Relaxed structures from a DFT study of the reaction GaCl3(g) + H* → GaCl2* + HCl(g) (exchange with a surface group; the molecule's Cl atom bonds to the surface group's H atom, and the rest of the molecule stays on the surface) at a surface In atom on H-covered InN(0001)

They can include metastable forms and reference structures, such as a clean host or a free molecule. Learned potentials proposed many of the starting structures, and made any amorphous part.

A slab (B3Cl3F9GaH18In48N48), relaxed in r2SCAN+rVV10 with the first 45 atoms held:
130
Lattice="12.2549 0 0 -6.1275 10.6131 0 0 0 30" pbc="T T F"
F 3.507 1.156 6
F 9.5 2.459 6
F -0.753 3.46 6
F -2.62 4.693 6
F 3.373 5.997 6
F 5.375 6.998 6
F 3.507 8.231 6
F -2.754 9.535 6
F -0.753 10.536 6
B 4.085 0 6.457
B -2.042 3.538 6.457
B 4.085 7.075 6.457
H 10.213 0 6.987
H 1.021 1.769 6.987
H 7.149 1.769 6.987
H 4.085 3.538 6.987
H 1.021 5.307 6.987
H 7.149 5.307 6.987
H -2.043 7.075 6.987
H -5.106 8.844 6.987
H 1.021 8.844 6.987
N 4.085 0 7.997
N 10.213 0 7.997
N 1.021 1.769 7.997
N 7.149 1.769 7.997
N -2.042 3.538 7.997
N 4.085 3.538 7.997
N 1.021 5.307 7.997
N 7.149 5.307 7.997
N -2.043 7.075 7.997
N 4.085 7.075 7.997
N -5.106 8.844 7.997
N 1.021 8.844 7.997
In 2.042 0 8.685
In 8.17 0 8.685
In -1.021 1.769 8.685
In 5.106 1.769 8.685
In 2.042 3.538 8.685
In 8.17 3.538 8.685
In -1.021 5.307 8.685
In 5.106 5.307 8.685
In -4.085 7.075 8.685
In 2.042 7.075 8.685
In -1.021 8.844 8.685
In 5.106 8.844 8.685
N -1.02 1.766 10.846
N 5.107 1.774 10.847
N 2.045 3.536 10.831
N 8.167 3.537 10.846
N -1.023 5.311 10.846
N -4.084 7.078 10.826
N 2.037 7.079 10.846
N -1.018 8.839 10.841
N 5.109 8.848 10.847
N -4.09 10.611 10.841
N 2.041 10.611 10.826
N 5.107 5.301 10.852
In 10.208 0 11.547
In 1.022 1.764 11.545
In 7.151 1.765 11.546
In 1.02 5.307 11.538
In 7.154 5.311 11.542
In -2.044 10.609 11.543
In -2.042 3.538 11.556
In 4.084 3.535 11.561
In -2.044 7.08 11.553
In 4.083 7.079 11.551
In -5.104 8.844 11.552
In 1.018 8.848 11.554
N 10.198 -0.001 13.693
N 1.025 1.764 13.691
N 7.158 1.755 13.692
N -2.043 3.538 13.74
N 4.078 3.53 13.724
N 1.02 5.302 13.684
N 7.164 5.321 13.69
N -2.051 7.086 13.697
N 4.082 7.083 13.737
N -5.095 8.84 13.697
N 1.019 8.857 13.7
N -2.045 10.603 13.711
In 11.248 1.737 14.392
In 5.126 1.753 14.386
In 2.015 3.536 14.418
In 8.134 3.535 14.393
In -1.011 5.342 14.391
In 5.134 5.296 14.367
In 2.003 7.078 14.392
In -1.014 8.832 14.428
In 5.129 8.879 14.393
In -4.095 10.61 14.419
In -4.08 7.083 14.458
In 2.043 10.609 14.461
N 2.014 0.002 16.568
N 8.167 -0.001 16.583
N 11.248 1.734 16.561
N 5.143 1.765 16.555
N 2.012 3.536 16.56
N 8.131 3.543 16.56
N -1 5.339 16.558
N 5.14 5.297 16.56
N -4.082 7.082 16.579
N 2.001 7.066 16.559
N -1.006 8.824 16.578
N 5.125 8.88 16.561
In -2.042 3.54 16.891
In 4.075 7.093 16.899
In 4.068 3.52 17.101
In -2.051 10.605 17.108
In 1.021 1.763 17.401
In 7.171 1.752 17.422
In 1.022 5.297 17.414
In 7.185 5.333 17.418
In -2.056 7.084 17.41
In -5.091 8.834 17.411
In 1.022 8.863 17.415
In 4.057 10.612 17.411
H 10.257 0.011 19.138
H 1.019 1.806 19.13
H 7.18 1.83 19.145
H 1.005 5.298 19.14
H 7.138 5.297 19.143
H -2.019 7.016 19.136
H 1.093 8.774 19.139
H 7.093 8.849 19.137
Cl 4.156 3.667 19.629
Cl -1.936 10.584 19.649
Ga 3.774 1.814 21.005
H 2.305 1.812 21.401
Cl 5.458 1.849 22.301

A slab (B3Cl3F9GaH18In48N48), relaxed in r2SCAN+rVV10 with the first 45 atoms held:
130
Lattice="12.2549 0 0 -6.1275 10.6131 0 0 0 30" pbc="T T F"
F 3.507 1.156 6
F 9.5 2.459 6
F -0.753 3.46 6
F -2.62 4.693 6
F 3.373 5.997 6
F 5.375 6.998 6
F 3.507 8.231 6
F -2.754 9.535 6
F -0.753 10.536 6
B 4.085 0 6.457
B -2.042 3.538 6.457
B 4.085 7.075 6.457
H 10.213 0 6.987
H 1.021 1.769 6.987
H 7.149 1.769 6.987
H 4.085 3.538 6.987
H 1.021 5.307 6.987
H 7.149 5.307 6.987
H -2.043 7.075 6.987
H -5.106 8.844 6.987
H 1.021 8.844 6.987
N 4.085 0 7.997
N 10.213 0 7.997
N 1.021 1.769 7.997
N 7.149 1.769 7.997
N -2.042 3.538 7.997
N 4.085 3.538 7.997
N 1.021 5.307 7.997
N 7.149 5.307 7.997
N -2.043 7.075 7.997
N 4.085 7.075 7.997
N -5.106 8.844 7.997
N 1.021 8.844 7.997
In 2.042 0 8.685
In 8.17 0 8.685
In -1.021 1.769 8.685
In 5.106 1.769 8.685
In 2.042 3.538 8.685
In 8.17 3.538 8.685
In -1.021 5.307 8.685
In 5.106 5.307 8.685
In -4.085 7.075 8.685
In 2.042 7.075 8.685
In -1.021 8.844 8.685
In 5.106 8.844 8.685
N 11.234 1.761 10.846
N 2.044 3.539 10.83
N 8.167 3.536 10.846
N -1.02 5.309 10.846
N 5.109 5.302 10.846
N -4.087 7.078 10.825
N 2.037 7.078 10.841
N -1.016 8.842 10.846
N 5.108 8.851 10.84
N -4.089 10.609 10.848
N 2.046 10.611 10.827
N 5.106 1.773 10.851
In 1.021 1.769 11.541
In 7.153 1.763 11.545
In 1.023 5.311 11.545
In 7.152 5.31 11.544
In -2.046 7.077 11.541
In 4.084 7.081 11.542
In -2.041 3.535 11.553
In 4.084 3.541 11.557
In 1.026 8.846 11.554
In 7.143 8.841 11.555
In -2.044 10.61 11.553
In 4.084 10.608 11.559
N 1.023 1.775 13.688
N 7.158 1.753 13.694
N 4.077 3.545 13.717
N 10.215 3.531 13.736
N 1.028 5.312 13.691
N 7.161 5.32 13.69
N -2.055 7.08 13.685
N 4.083 7.085 13.707
N 7.14 8.832 13.7
N 1.036 8.851 13.699
N -2.045 10.607 13.741
N 4.077 10.601 13.706
In 11.248 1.732 14.398
In 5.128 1.784 14.374
In 2.02 3.542 14.421
In 8.137 3.538 14.388
In -1.009 5.338 14.381
In 5.126 5.321 14.379
In 2.035 7.079 14.421
In -0.995 8.809 14.392
In 5.11 8.851 14.438
In -4.126 10.608 14.391
In -4.082 7.082 14.452
In 2.047 10.609 14.464
N -1.014 5.342 16.543
N 5.147 5.306 16.54
N 1.998 0.003 16.558
N 8.172 0.002 16.587
N -0.992 1.733 16.57
N 5.128 1.782 16.574
N 2.018 3.545 16.563
N 8.138 3.526 16.554
N -4.079 7.083 16.573
N 2.019 7.077 16.568
N -0.997 8.807 16.56
N 5.116 8.854 16.592
In -2.036 3.536 16.891
In -2.055 10.589 16.894
In 4.069 3.561 17.128
In 4.078 7.069 17.125
In 7.182 1.748 17.421
In 1.031 1.78 17.416
In 1.012 5.319 17.396
In 7.181 5.327 17.392
In -2.064 7.073 17.411
In 7.152 8.82 17.417
In 1.039 8.855 17.414
In 4.071 10.602 17.418
H 10.234 0.04 19.146
H 1.105 1.787 19.142
H 7.059 1.837 19.142
H 4.068 3.74 19.063
H 0.95 5.276 19.115
H 7.165 5.257 19.112
H -1.988 7.06 19.137
H -5.05 8.893 19.142
H 0.977 8.858 19.14
Cl 4.07 6.796 19.684
Ga 4.059 4.616 20.466
Cl 2.241 4.288 21.514
Cl 5.859 4.283 21.544

A slab (B3Cl2F9GaH17In48N48), relaxed in r2SCAN+rVV10 with the first 45 atoms held:
128
Lattice="12.2549 0 0 -6.1275 10.6131 0 0 0 30" pbc="T T F"
F 3.507 1.156 6
F 9.5 2.459 6
F -0.753 3.46 6
F -2.62 4.693 6
F 3.373 5.997 6
F 5.375 6.998 6
F 3.507 8.231 6
F -2.754 9.535 6
F -0.753 10.536 6
B 4.085 0 6.457
B -2.042 3.538 6.457
B 4.085 7.075 6.457
H 10.213 0 6.987
H 1.021 1.769 6.987
H 7.149 1.769 6.987
H 4.085 3.538 6.987
H 1.021 5.307 6.987
H 7.149 5.307 6.987
H -2.043 7.075 6.987
H -5.106 8.844 6.987
H 1.021 8.844 6.987
N 4.085 0 7.997
N 10.213 0 7.997
N 1.021 1.769 7.997
N 7.149 1.769 7.997
N -2.042 3.538 7.997
N 4.085 3.538 7.997
N 1.021 5.307 7.997
N 7.149 5.307 7.997
N -2.043 7.075 7.997
N 4.085 7.075 7.997
N -5.106 8.844 7.997
N 1.021 8.844 7.997
In 2.042 0 8.685
In 8.17 0 8.685
In -1.021 1.769 8.685
In 5.106 1.769 8.685
In 2.042 3.538 8.685
In 8.17 3.538 8.685
In -1.021 5.307 8.685
In 5.106 5.307 8.685
In -4.085 7.075 8.685
In 2.042 7.075 8.685
In -1.021 8.844 8.685
In 5.106 8.844 8.685
N 2.03 -0.001 10.839
N -1.017 1.766 10.85
N 5.109 1.772 10.846
N 2.039 3.536 10.825
N 8.169 3.541 10.849
N -1.019 5.312 10.849
N 5.109 5.308 10.846
N -4.083 7.079 10.828
N 2.038 7.076 10.85
N -1.016 8.833 10.839
N 5.109 8.848 10.849
N 2.043 10.609 10.827
In 10.21 0 11.548
In 7.154 1.766 11.542
In 4.079 3.542 11.538
In 7.151 5.314 11.546
In -2.049 10.602 11.529
In 1.026 1.768 11.556
In -2.038 3.539 11.555
In 1.023 5.303 11.55
In -2.044 7.077 11.557
In 4.084 7.079 11.559
In -5.104 8.844 11.556
In 1.018 8.846 11.553
N 10.201 0 13.698
N 1.037 1.775 13.704
N 7.161 1.757 13.691
N -2.034 3.54 13.744
N 4.069 3.541 13.682
N 1.03 5.293 13.699
N 7.153 5.323 13.696
N -2.053 7.082 13.704
N 4.084 7.08 13.745
N -5.097 8.839 13.703
N 1.016 8.857 13.701
N -2.057 10.59 13.688
In 5.097 1.761 14.329
In -0.996 1.738 14.393
In 8.142 3.544 14.371
In -1.001 5.344 14.398
In 5.119 5.276 14.387
In 2.003 7.079 14.394
In -1.02 8.836 14.428
In 5.129 8.876 14.399
In -4.095 10.611 14.426
In 2.043 10.606 14.446
In 2.048 3.536 14.461
In -4.084 7.08 14.462
N 5.098 1.768 16.452
N -0.997 1.734 16.562
N 2.057 3.539 16.598
N 8.145 3.555 16.558
N -0.992 5.34 16.571
N 5.118 5.285 16.566
N 1.997 7.081 16.562
N 8.167 7.075 16.589
N -1.013 8.819 16.577
N 5.116 8.888 16.571
N -4.115 10.612 16.575
N 2.04 10.612 16.593
In -2.025 3.539 16.892
In 4.075 7.088 16.893
In 4.081 0 17.11
In 7.115 1.762 17.202
In 4.085 3.516 17.35
In 10.197 0.009 17.419
In 1.041 1.771 17.417
In 1.039 5.294 17.416
In 7.157 5.341 17.407
In -2.059 7.084 17.415
In -5.094 8.84 17.414
In 1.005 8.854 17.422
H 6.701 2.084 19.009
H 10.191 0.056 19.147
H 0.966 1.817 19.144
H 7.076 5.172 19.132
H 1.063 5.321 19.146
H -2.034 7.025 19.143
H 1.091 8.83 19.147
H 7.094 8.83 19.142
Cl 4.276 0.328 19.603
Ga 5.068 2.622 19.606
Cl 5.416 2.99 21.682

A slab (B3Cl3F9GaH18In48N48), relaxed in r2SCAN+rVV10 with the first 45 atoms held:
130
Lattice="12.2549 0 0 -6.1275 10.6131 0 0 0 30" pbc="T T F"
F 3.507 1.156 6
F 9.5 2.459 6
F -0.753 3.46 6
F -2.62 4.693 6
F 3.373 5.997 6
F 5.375 6.998 6
F 3.507 8.231 6
F -2.754 9.535 6
F -0.753 10.536 6
B 4.085 0 6.457
B -2.042 3.538 6.457
B 4.085 7.075 6.457
H 10.213 0 6.987
H 1.021 1.769 6.987
H 7.149 1.769 6.987
H 4.085 3.538 6.987
H 1.021 5.307 6.987
H 7.149 5.307 6.987
H -2.043 7.075 6.987
H -5.106 8.844 6.987
H 1.021 8.844 6.987
N 4.085 0 7.997
N 10.213 0 7.997
N 1.021 1.769 7.997
N 7.149 1.769 7.997
N -2.042 3.538 7.997
N 4.085 3.538 7.997
N 1.021 5.307 7.997
N 7.149 5.307 7.997
N -2.043 7.075 7.997
N 4.085 7.075 7.997
N -5.106 8.844 7.997
N 1.021 8.844 7.997
In 2.042 0 8.685
In 8.17 0 8.685
In -1.021 1.769 8.685
In 5.106 1.769 8.685
In 2.042 3.538 8.685
In 8.17 3.538 8.685
In -1.021 5.307 8.685
In 5.106 5.307 8.685
In -4.085 7.075 8.685
In 2.042 7.075 8.685
In -1.021 8.844 8.685
In 5.106 8.844 8.685
N -1.02 1.766 10.846
N 5.107 1.774 10.847
N 2.045 3.536 10.831
N 8.167 3.537 10.846
N -1.023 5.311 10.846
N -4.084 7.078 10.826
N 2.037 7.079 10.846
N -1.018 8.839 10.841
N 5.109 8.848 10.847
N -4.09 10.611 10.841
N 2.041 10.611 10.826
N 5.107 5.301 10.852
In 10.207 0 11.547
In 1.022 1.764 11.545
In 7.151 1.765 11.546
In 1.02 5.307 11.538
In 7.154 5.311 11.542
In -2.044 10.609 11.543
In -2.042 3.538 11.556
In 4.084 3.535 11.561
In -2.044 7.08 11.553
In 4.083 7.079 11.551
In -5.104 8.844 11.552
In 1.018 8.848 11.554
N 10.198 -0.001 13.693
N 1.025 1.764 13.691
N 7.158 1.755 13.692
N -2.043 3.538 13.74
N 4.078 3.53 13.724
N 1.02 5.302 13.684
N 7.164 5.321 13.69
N -2.051 7.086 13.697
N 4.082 7.083 13.737
N -5.095 8.84 13.697
N 1.018 8.857 13.7
N -2.045 10.603 13.711
In 11.248 1.737 14.392
In 5.126 1.753 14.387
In 2.015 3.536 14.418
In 8.134 3.535 14.393
In -1.011 5.342 14.391
In 5.134 5.296 14.367
In 2.003 7.078 14.392
In -1.014 8.832 14.428
In 5.129 8.879 14.393
In -4.095 10.61 14.419
In -4.08 7.083 14.458
In 2.043 10.609 14.461
N 2.014 0.002 16.567
N 8.167 -0.001 16.583
N 11.247 1.734 16.561
N 5.143 1.765 16.555
N 2.012 3.536 16.56
N 8.131 3.543 16.56
N -1 5.339 16.558
N 5.14 5.297 16.56
N -4.082 7.082 16.579
N 2.001 7.066 16.559
N -1.006 8.824 16.578
N 5.125 8.88 16.561
In -2.042 3.54 16.891
In 4.075 7.093 16.898
In 4.068 3.52 17.101
In -2.051 10.605 17.108
In 1.021 1.763 17.401
In 7.171 1.752 17.422
In 1.022 5.297 17.414
In 7.184 5.333 17.418
In -2.056 7.084 17.41
In -5.091 8.834 17.41
In 1.022 8.863 17.415
In 4.057 10.612 17.411
H 10.257 0.011 19.138
H 1.018 1.806 19.13
H 7.18 1.83 19.145
H 1.006 5.298 19.14
H 7.138 5.297 19.143
H -2.019 7.016 19.136
H 1.092 8.774 19.139
H 7.092 8.849 19.137
Cl 4.158 3.666 19.629
Cl -1.937 10.585 19.649
Ga 3.769 1.814 21.004
H 2.299 1.814 21.395
Cl 5.448 1.848 22.306

A slab (B3Cl3F9GaH18In48N48), relaxed in r2SCAN+rVV10 with the first 45 atoms held:
130
Lattice="12.2549 0 0 -6.1275 10.6131 0 0 0 30" pbc="T T F"
F 3.507 1.156 6
F 9.5 2.459 6
F -0.753 3.46 6
F -2.62 4.693 6
F 3.373 5.997 6
F 5.375 6.998 6
F 3.507 8.231 6
F -2.754 9.535 6
F -0.753 10.536 6
B 4.085 0 6.457
B -2.042 3.538 6.457
B 4.085 7.075 6.457
H 10.213 0 6.987
H 1.021 1.769 6.987
H 7.149 1.769 6.987
H 4.085 3.538 6.987
H 1.021 5.307 6.987
H 7.149 5.307 6.987
H -2.043 7.075 6.987
H -5.106 8.844 6.987
H 1.021 8.844 6.987
N 4.085 0 7.997
N 10.213 0 7.997
N 1.021 1.769 7.997
N 7.149 1.769 7.997
N -2.042 3.538 7.997
N 4.085 3.538 7.997
N 1.021 5.307 7.997
N 7.149 5.307 7.997
N -2.043 7.075 7.997
N 4.085 7.075 7.997
N -5.106 8.844 7.997
N 1.021 8.844 7.997
In 2.042 0 8.685
In 8.17 0 8.685
In -1.021 1.769 8.685
In 5.106 1.769 8.685
In 2.042 3.538 8.685
In 8.17 3.538 8.685
In -1.021 5.307 8.685
In 5.106 5.307 8.685
In -4.085 7.075 8.685
In 2.042 7.075 8.685
In -1.021 8.844 8.685
In 5.106 8.844 8.685
N 11.234 1.761 10.847
N 2.045 3.539 10.83
N 8.167 3.536 10.847
N -1.02 5.309 10.846
N 5.109 5.302 10.847
N -4.087 7.078 10.825
N 2.037 7.078 10.841
N -1.016 8.842 10.847
N 5.108 8.851 10.84
N -4.089 10.609 10.848
N 2.046 10.611 10.827
N 5.106 1.773 10.851
In 1.021 1.769 11.541
In 7.153 1.763 11.545
In 1.023 5.311 11.545
In 7.152 5.309 11.544
In -2.046 7.077 11.541
In 4.084 7.081 11.541
In -2.041 3.535 11.553
In 4.084 3.54 11.557
In 1.026 8.846 11.554
In 7.143 8.841 11.555
In -2.044 10.61 11.554
In 4.084 10.608 11.558
N 1.022 1.775 13.688
N 7.158 1.753 13.694
N 4.077 3.545 13.717
N 10.215 3.532 13.736
N 1.027 5.312 13.691
N 7.161 5.32 13.69
N -2.055 7.08 13.685
N 4.083 7.085 13.707
N 7.14 8.833 13.7
N 1.036 8.851 13.699
N -2.045 10.607 13.742
N 4.077 10.601 13.706
In 11.248 1.732 14.398
In 5.128 1.784 14.374
In 2.02 3.542 14.42
In 8.137 3.538 14.388
In -1.009 5.338 14.381
In 5.126 5.321 14.378
In 2.035 7.079 14.421
In -0.995 8.809 14.392
In 5.11 8.852 14.438
In -4.126 10.608 14.391
In -4.082 7.082 14.453
In 2.047 10.609 14.464
N -1.014 5.342 16.543
N 5.147 5.306 16.54
N 1.998 0.003 16.558
N 8.172 0.003 16.587
N -0.993 1.733 16.57
N 5.128 1.782 16.575
N 2.018 3.545 16.563
N 8.138 3.526 16.554
N -4.079 7.083 16.573
N 2.019 7.078 16.567
N -0.998 8.807 16.561
N 5.116 8.854 16.592
In -2.036 3.536 16.891
In -2.055 10.589 16.895
In 4.069 3.562 17.128
In 4.078 7.069 17.124
In 7.182 1.748 17.421
In 1.031 1.78 17.416
In 1.012 5.319 17.396
In 7.181 5.327 17.392
In -2.064 7.073 17.412
In 7.152 8.82 17.416
In 1.039 8.855 17.413
In 4.071 10.602 17.418
H 10.235 0.04 19.146
H 1.104 1.788 19.142
H 7.059 1.837 19.142
H 4.067 3.742 19.064
H 0.951 5.279 19.114
H 7.164 5.256 19.112
H -1.986 7.055 19.138
H -5.051 8.895 19.141
H 0.979 8.857 19.14
Cl 4.071 6.798 19.684
Ga 4.057 4.618 20.466
Cl 2.237 4.294 21.512
Cl 5.856 4.285 21.545
